La2Y3ScTe6 [P-1, No. 2], neutral lanthanum on the yttrium site (La_Y) (site 1 of 2), 36-atom supercell, referenced to the pure elements | DFT (LDA) (remark: doubtful: it includes the strain energy of another functional's geometry) | formation energy: -0.6 eV
Sn [P63/mmc], (0001) surface, 7.6 Å film, hydrogen-capped | DFT (r2SCAN) | electron affinity: 4.3 eV
LaCoSb2 [P4/nmm, No. 129], (100) surface, 8.7 Å thick film | DFT (r2SCAN) | specific surface energy: 0.9 J/m²
ZrNbFe3Co [R3m, No. 160] | DFT-PBEsol (remark: not the ground state; doubtful) | magnetization M: 0.4 Bohr magnetons per atom
Pt2Cu3Al4 [P2/m, No. 10], palladium substituting for copper (Pd_Cu) (next to 5 Al, 2 Cu and 3 Pt), substitution level 1/12 | DFT (LDA) | density of states N(E) averaged over approximately EF ± 0.4 eV: 0.350 states/eV per atom
L12 AgCu3 | DFT (LDA) | density of states N(E) averaged over approximately EF ± 0.2 eV: 0.307 states/eV per atom
Hf2TaSnS8 [P3m1, No. 156], neutral sulfur monovacancy (V_S) (site 7 of 8), 48-atom supercell, referenced to the pure elements | r2SCAN+D3(BJ) | formation energy: 4.6 eV
MgCuZn2Se4 [I-42m, No. 121] | DFT-PBEsol (remark: without LO-TO splitting) | highest Γ-point phonon frequency: 278 1/cm
KLi2AsBr6 [R-3], (11-20) surface, 13.4 Å film | TASK | VBM depth below vacuum: 7.0 eV
SnGe9Si2 [Cm, No. 8], gallium substituting for germanium (Ga_Ge) (site 4 of 9), substitution level 1/27 | DFT (LDA) | energy of substitution: 0.2 eV
Sc2VO5 [I-4, No. 82], aluminum substituting for vanadium (Al_V) (4-fold site), substitution level 1/5 | DFT (r2SCAN) | net μ_spin per cell: 3 μ_B | largest local spin magnetic moment μ_spin: 0.637 μ_B
RhInBi [F-43m, No. 216] | MACE-MPA-0 (machine-learned potential) | average volume per atom: 24 Å³/atom
Ru3Ni2Al5 [P2/m, No. 10] | DFT-PBEsol | average volume per atom: 13 Å³/atom
CaAgBi [Cmc21], Cd substituting for Ag, 1 in 8 | MS1 | computed E_LUMO − E_HOMO: 0.000 eV
Ti3AsSe3 [P63/m, No. 176], (0001) surface, 3.5 Å thick film | DFT (r2SCAN) | electron affinity: 4.7 eV
BaSi2 [P4332, No. 212], strontium substituting for barium (Sr_Ba), substitution level 1/8 | PET-MAD-S 1.6 (machine-learned potential) | energy of substitution: 0.1 eV
Ag5Al2 [R-3m, No. 166], (10-11) surface, 12.5 Å thick film | EAM (force field) | specific surface energy: 1.1 J/m²
HgGeSe [P3m1, No. 156], (11-20) surface, 7.9 Å thick film | DFT-PBEsol | mean nearest-neighbor separation: 2.623 Å | slab thickness between the outermost nuclei: 6.455 Å | closest atom–atom distance: 2.508 Å
MnCo2Ge [P4/mmm, No. 123], neutral manganese monovacancy (V_Mn), 32-atom supercell, referenced to the pure elements | MACE-MPA-0 (machine-learned potential) | formation energy: 1.6 eV
OsSbTe [P21/c, No. 14], (100) surface, 12.1 Å thick film | DFT (LDA) | electron affinity: 4.7 eV
Ta3W2Mo3 [Immm, No. 71], (100) surface, 4.8 Å thick film | BLYP (remark: doubtful: it includes the strain energy of another functional's geometry) | specific surface energy: 3.0 J/m²
Rh6NiAl5 [Cmmm], (010) surface, 6.3 Å film | PBEsol+SOC | specific surface energy: 2.2 J/m²
Y4BSe3 [Cmmm, No. 65] | PET-OMat-S (machine-learned potential) | bulk modulus: 74 GPa
Ti2Ta2Ru3Cu [R3m, No. 160], platinum substituting for copper (Pt_Cu), substitution level 1/4 | hybrid DFT (HSE06) | density of states N(E) averaged over approximately EF ± 0.4 eV: 0.390 states/eV per atom